When the aqueous cleavage of the Si-O bond of Si(OH)3-OCH3 (a cluster model of deposited SiO2) by HF (3 further explicit waters, etchant at 1 mol/L, an alternative to the lowest path found, associative path) is calculated with ωB97M-V/SMD//B3LYP-D4 (remark: this method missed its lab check), the Gibbs free energy barrier at 25 °C (largest rise from the reactants or any preceding minimum) is 79.0 kJ mol⁻¹. When the aqueous cleavage of the Ti-O bond of Ti(OH)3-OTi(OH)3 (a cluster model of TiO2) by acid hydrolysis with H3O⁺ (3 further explicit waters, etchant at 1 mol/L, hydrolysis) is calculated with ωB97M-V/C-PCM//B3LYP-D4 (remark: this method missed its lab check; the metal has fewer neighbors than in many solids, so may react far more easily than its film; the metal may hold too few waters; ωB97M-V's barriers on metals are below measured ones; forms with a further bridge, which can be much lower, were left out), the Gibbs free energy barrier at 25 °C (largest rise from the reactants or any preceding minimum) is 45.0 kJ mol⁻¹ and the log10 of the reaction rate per bond in 1/s from the Eyring equation at 25 °C with 1 M etchant is 4.9. We ran ωB97M-V/C-PCM//B3LYP-D4 on the aqueous-phase Si-Si bond-breaking reaction of HF with SiH(GeH3)2-SiH3 (a model compound for SiGe) (3 further explicit waters, etchant at 1 mol/L, direct path with no adduct) (remark: this method missed its lab check) and found that its Gibbs free energy barrier at 25 °C (largest rise from the reactants or any preceding minimum) is 131.9 kJ mol⁻¹ and its log10 of the reaction rate per bond in 1/s from the Eyring equation at 25 °C with 1 M etchant is -10.3. When silicon–carbon bond rupture by OH⁻ together with N(CH3)4⁺ in water for the SiF3–CH3 cluster representing a low-k organosilicate (3 further explicit waters, etchant at 1 mol/L, its parts already together, associative path) is calculated with ωB97M-V/C-PCM//B3LYP-D4 (remark: this method missed its lab check), the Gibbs free energy barrier at 25 °C (largest rise from the reactants or any preceding minimum) is 148.2 kJ mol⁻¹ and the common logarithm of the transition-state theory (TST) rate per bond per second with 1 molar pre-associated etchant at 25 °C is -13.2.